PBEsol run on Ti2MnAu9 (P4/mmm) finished: formation energy = -0.1 eV/atom